First-principles data

Q: What does GGA-PBEsol give for Al3 B2 In1 N6 [P1]?
A: The CBM effective mass is 0.42 m0.

Task: estimate the GGA-PBEsol result for Cd6Te2S3Se [Cm].
Answer: CBM effective mass 0.08 m0

Task: estimate the GGA-PBEsol result for Ge4SnSiN8 [Pm].
Answer: CBM effective mass 0.26 m0

Q: What does GGA-PBEsol give for B1 lithium bromide?
A: The CBM effective mass is 0.34 m0.